DFT results

At the r²SCAN level, the (10-10) surface of SrYPd4In2 in P-6m2 (ending in half a plane of In over SrPd2) shows a workfunction of 3.58 eV.